Calculated properties

decomposition of adsorbed SiClCH₃ to adsorbed CH₃ and adsorbed SiCl on Si/Ti-terminated Ti₅Si₃(0001) / optB88-vdW//rev-vdW-DF2 (remark: the same calculation in rev-vdW-DF2 missed its lab check; the program warned about an electronic state) / ETS − EIS, with the adsorbed reactant as initial state: 1.32 eV
surface step Ru(acac)2(CO)₂* → Ru(acac)2(CO)* + CO* on a slab of Ru(0001) carrying 5.0 preadsorbed O atoms per nm², 1.59 nm² cell, acac: acetylacetonate / RPBE//rev-vdW-DF2 (remark: the reactant is unbound in this method, so this means little) / ETS − EIS, with the adsorbed reactant as initial state: 0.26 eV
reaction SiCl₄* → SiCl₃* + Cl* on Si-terminated NbSi₂(101̄2) precovered with 6.5 CH₃ per nm², A = 1.53 nm² / r²SCAN+rVV10//rev-vdW-DF2 (remark: the same calculation in rev-vdW-DF2 missed its lab check on clean surfaces' barriers; the surface itself rearranges; the barrier may be too high, as the path starts above the reactants' lowest state; may include a further rebuilding of the surface; the barrier may be too low, as DFT didn't follow the whole path) / ETS − EIS, with the adsorbed reactant as initial state: 1.69 eV
the reaction RuCl2(CO)3* → RuCl(CO)3* + Cl* on Ru/Si-terminated CsCl-type RuSi(110) precovered with 6.2 CH3 per nm², 0.97 nm² cell / optB88-vdW//rev-vdW-DF2 (remark: the same calculation in rev-vdW-DF2 missed its lab check on clean surfaces' barriers; the surface itself rearranges; the layer rearranges into a higher form than its reference, and a lower one may exist; an adsorbed state may be short-lived; the barrier may be too high, as the path starts above the reactants' lowest state; the saddle has no imaginary mode on a rigid slab) / ETS − EIS, with the adsorbed reactant as initial state: 1.00 eV
reaction Rh(C2H4)2(Cp)* → Rh(C2H4)2* + (Cp)* on Rh(211) precovered with 1.7 (Cp) per nm², A = 1.78 nm² / rev-vdW-DF2 (remark: this method missed its lab check on clean surfaces' barriers; the layer rearranges into a higher form than its reference, and a lower one may exist; an adsorbate's ring lies on the surface, and has nearly left its metal; an adsorbed state may be short-lived; the saddle has no imaginary mode on a rigid slab; the search may have missed a lower arrangement of the layer; the saddle is mainly another motion than the bond's breaking) / ETS − EIS, with the adsorbed reactant as initial state: 0.24 eV
reaction Ir(C2H4)2(Cp)* → Ir(cyclo[CCHCHCHCH])(C2H4)2* + H* on Ir(211) precovered with 7.7 O per nm², A = 1.82 nm² / optB88-vdW//rev-vdW-DF2 (remark: the same calculation in rev-vdW-DF2 missed its lab check on clean surfaces' barriers) / ETS − EIS, with the adsorbed reactant as initial state: 0.89 eV
the reaction W(C2H5)F* → WF* + C2H5* on W(110) / r²SCAN+rVV10//rev-vdW-DF2 (remark: the same calculation in rev-vdW-DF2 missed its lab check) / ETS − EIS, with the adsorbed reactant as initial state: 0.83 eV
reaction Mo((CH3)3CN)2Cl2* → Mo(CH3C(CH2)(CH3)N)((CH3)3CN)Cl2* + H* on Mo(110) precovered with 2.3 (CH3)3CN per nm², A = 1.75 nm² / RPBE//rev-vdW-DF2 (remark: it may split as it lands; the reactant is unbound in this method, so this means little) / ETS − EIS, with the adsorbed reactant as initial state: 0.87 eV
elementary reaction SiH₃CH₃* → SiH₂CH₃* + H* on the Si-terminated (111) surface of C54-phase TiSi₂ at a preadsorbed F coverage of 15.4 nm⁻², A = 1.36 nm² / RPBE//rev-vdW-DF2 (remark: the surface itself rearranges; the layer rearranges into a lower form than its reference; the layer has a lower arrangement that the search missed; counts from the reactant's rearranged layer; the top may be too high, as its layer is in a higher form than the reactant's; may include a further rebuilding of the surface; the reactant is unbound in this method, so this means little) / ETS − EIS, with the adsorbed reactant as initial state: 2.95 eV
the reaction CH3N(CH)CH2* → CH3N(CH)CH* + H* on Al/Ru-terminated RuAl(110) / optB88-vdW//rev-vdW-DF2 (remark: the same calculation in rev-vdW-DF2 missed its lab check) / ETS − EIS, with the adsorbed reactant as initial state: 0.42 eV
the reaction AlH2I* → AlH2* + I* on Al/Cu-terminated η2-CuAl(001) (axes b < c < a) / r²SCAN+rVV10//rev-vdW-DF2 (remark: the same calculation in rev-vdW-DF2 missed its lab check) / ETS − EIS, with the adsorbed reactant as initial state: 0.19 eV / apparent activation energy relative to the gas-phase reactant: -2.27 eV
elementary step MoO₂Br₂* → MoOBr₂* + O* on the Si termination of tetragonal MoSi₂(112) at 19.4 nm⁻² Mo precoverage, A = 1.24 nm² / optB88-vdW//rev-vdW-DF2 (remark: the same calculation in rev-vdW-DF2 missed its lab check on clean surfaces' barriers; the surface itself rearranges; an adsorbed state may be short-lived; it may split as it lands; the barrier may be far too high, as the path may not begin at the reactant's lowest pose) / ETS − EIS, with the adsorbed reactant as initial state: 1.05 eV
I loss from AlI₃* to give AlI₂* and I* on the Al-terminated (110) facet of Al₃Ti already carrying 17.1 Al adatoms per nm², A = 1.4 nm² / optB88-vdW//rev-vdW-DF2 (remark: the same calculation in rev-vdW-DF2 missed its lab check on clean surfaces' barriers; the surface itself rearranges) / ETS − EIS, with the adsorbed reactant as initial state: 0.10 eV
reaction TiCpCl3* → Ti(cyclo[CCHCHCHCH])Cl3* + H* on Al-terminated γ-TiAl(110) precovered with 7.3 CH3 per nm², A = 1.37 nm² / optB88-vdW//rev-vdW-DF2 (remark: the same calculation in rev-vdW-DF2 missed its lab check on clean surfaces' barriers; the surface itself rearranges; the layer rearranges into a lower form than its reference; the barrier may be too high, as the path starts above the reactants' lowest state; counts from the reactant's rearranged layer; the top may be too high, as its layer is in a higher form than the reactant's; a lower path, on which other bonds change too, may exist) / ETS − EIS, with the adsorbed reactant as initial state: 2.84 eV
the reaction SiH2Cl2* → SiHCl2* + H* on Si-terminated TaSi2(10-12) precovered with 11.8 Si per nm², 1.53 nm² cell / rev-vdW-DF2 (remark: this method missed its lab check on clean surfaces' barriers) / ETS − EIS, with the adsorbed reactant as initial state: 0.73 eV / reverse reaction barrier with respect to separately adsorbed products: 1.78 eV / apparent activation energy relative to the gas-phase reactant: 0.24 eV
reaction Si2Cl6* → 2 SiCl3* on Si-terminated CoSi2(111) precovered with 2.7 (EtCp) per nm², A = 1.49 nm² / RPBE//rev-vdW-DF2 (remark: only an estimate, as no saddle converged; the reactant is unbound in this method, so this means little) / ETS − EIS, with the adsorbed reactant as initial state: 2.38 eV
reaction Co(Me-amd)2* → Co(Me-amd)* + Me-amd* on Co(0001), Me-amd: N,N'-dimethylacetamidinate / RPBE//rev-vdW-DF2 (remark: the reactant is unbound in this method, so this means little) / ETS − EIS, with the adsorbed reactant as initial state: 0.70 eV
the reaction Cu(hfac)(cod)* → Cu(cod)* + hfac* on Al-terminated θ-CuAl2(001) precovered with 3.8 C2H5 per nm², 1.83 nm² cell, cod: 1,5-cyclooctadiene, hfac: hexafluoroacetylacetonate / RPBE//rev-vdW-DF2 (remark: the layer rearranges into a higher form than its reference, and a lower one may exist; an adsorbed state may be short-lived; it may split as it lands; the reactant is unbound in this method, so this means little) / ETS − EIS, with the adsorbed reactant as initial state: 0.01 eV
the reaction H2* → 2 H* on Si-terminated NiSi2(111) precovered with 15.6 Si per nm², 1.15 nm² cell / r²SCAN+rVV10//rev-vdW-DF2 (remark: the same calculation in rev-vdW-DF2 missed its lab check on clean surfaces' barriers) / ETS − EIS, with the adsorbed reactant as initial state: 0.98 eV / reverse reaction barrier with respect to separately adsorbed products: 1.31 eV / apparent activation energy relative to the gas-phase reactant: 0.94 eV / transition-state energy relative to that on the clean surface, both referenced to the gas phase: 0.20 eV
Al(C₂H₅)I₂* → Al(C₂H₅)I* + I* over the clean Al-terminated D023-ZrAl₃(110) surface / RPBE//rev-vdW-DF2 / ETS − EIS, with the adsorbed reactant as initial state: 0.07 eV / apparent activation energy relative to the gas-phase reactant: -1.04 eV
transfer of one chlorine atom from SiH₃Cl* to the surface, leaving SiH₃*, on CoSi(100) (Co/Si-terminated, 3.4 preadsorbed CH₂CHCH₂/nm²), A = 1.17 nm² / RPBE//rev-vdW-DF2 (remark: the layer rearranges into a higher form than its reference, and a lower one may exist; it may split as it lands; the reactant is unbound in this method, so this means little) / ETS − EIS, with the adsorbed reactant as initial state: 0.81 eV
reaction Al(CH₃)₂Cl* → Al(CH₃)Cl* + CH₃* on the Al/Ir termination of IrAl(110) precovered by F at 9.8 per nm², A = 1.02 nm² / optB88-vdW//rev-vdW-DF2 (remark: the same calculation in rev-vdW-DF2 missed its lab check on clean surfaces' barriers; the surface itself rearranges; the layer rearranges into a higher form than its reference, and a lower one may exist; an adsorbed state may be short-lived; it may split as it lands; the layer has a lower arrangement that the search missed; the barrier may be too high, as the path starts above the reactants' lowest state; the saddle has no imaginary mode on a rigid slab; the search may have missed a lower arrangement of the layer; may include a further rebuilding of the surface; an earlier saddle may be higher; further bonds break past the saddle) / ETS − EIS, with the adsorbed reactant as initial state: 0.47 eV
reaction Sc(acac)3* → Sc(CH3C(O)CHC(CH2)O)(acac)2* + H* on Al/Sc-terminated Al3Sc(111) precovered with 4.9 CH3 per nm², 2.03 nm² cell, acac: acetylacetonate / r²SCAN+rVV10//rev-vdW-DF2 (remark: the same calculation in rev-vdW-DF2 missed its lab check on clean surfaces' barriers) / ETS − EIS, with the adsorbed reactant as initial state: 1.23 eV
reaction SiH₄* → SiH₃* + H* on Si-terminated Mo₃Si(110) precovered with 3.7 N(CH₃)₂ per nm², A = 1.35 nm² / optB88-vdW//rev-vdW-DF2 (remark: the same calculation in rev-vdW-DF2 missed its lab check on clean surfaces' barriers; the layer rearranges into a higher form than its reference, and a lower one may exist; the search may have missed a lower arrangement of the layer; the top lies below the separated reactants or products) / ETS − EIS, with the adsorbed reactant as initial state: 0.34 eV / reverse reaction barrier with respect to separately adsorbed products: -0.03 eV / apparent activation energy relative to the gas-phase reactant: -0.63 eV / transition-state energy relative to that on the clean surface, both referenced to the gas phase: 0.42 eV
the reaction SiF2I2* → SiFI2* + F* on Ni/Si-terminated NiSi(010) (axes b < a < c) / RPBE//rev-vdW-DF2 (remark: the path may rise further; only an estimate, as no saddle converged; the reactant is unbound in this method, so this means little) / ETS − EIS, with the adsorbed reactant as initial state: 0.34 eV
transfer of one chlorine atom from CoCl₂* to the surface, leaving CoCl*, on CoAl(110) (Al/Co-terminated, 3.3 preadsorbed CH₃CH(CH₂)CH₃/nm²), A = 0.91 nm² / rev-vdW-DF2 (remark: this method missed its lab check on clean surfaces' barriers; the saddle has no imaginary mode on a rigid slab; the barrier may be too low, as DFT didn't follow the whole path) / ETS − EIS, with the adsorbed reactant as initial state: 0.22 eV / reverse reaction barrier with respect to separately adsorbed products: 1.26 eV / apparent activation energy relative to the gas-phase reactant: -2.79 eV
dissociation step *Pt(CH₂)(CH₃)(CO)₂ → *Pt(CH₃)(CO)₂ + *CH₂ on the (111) facet of Pt / RPBE//rev-vdW-DF2 (remark: a bond is so stretched that an adsorbate may be little more than its pieces; a ligand is bound by another atom than usual; the barrier may be far too high, as the path may not begin at the reactant's lowest pose) / ETS − EIS, with the adsorbed reactant as initial state: 0.72 eV
cleavage of the ring–SiI₃ bond in cyclo[C(CH₃)(SiI₃)CHCHCHCH]*, giving (MeCp)* and SiI₃*, on the (021) face of ZrSi₂ terminated by Si (axes c < a < b) / RPBE//rev-vdW-DF2 (remark: the reactant is unbound in this method, so this means little) / ETS − EIS, with the adsorbed reactant as initial state: 0.95 eV
HfI₄* → HfI₃* + I* on Hf/N-terminated HfN(100) / rev-vdW-DF2 (remark: this method missed its lab check) / ETS − EIS, with the adsorbed reactant as initial state: 0.72 eV / apparent activation energy relative to the gas-phase reactant: -4.08 eV
decomposition of Al(CH₃)₃* to Al(CH₃)₂* + CH₃* on PF₃-covered Al/Ni-terminated NiAl(110) at 2.1 PF₃/nm², A = 0.94 nm² / optB88-vdW//rev-vdW-DF2 (remark: the same calculation in rev-vdW-DF2 missed its lab check on clean surfaces' barriers) / ETS − EIS, with the adsorbed reactant as initial state: 0.22 eV / apparent activation energy relative to the gas-phase reactant: -0.74 eV / transition-state energy relative to that on the clean surface, both referenced to the gas phase: -0.01 eV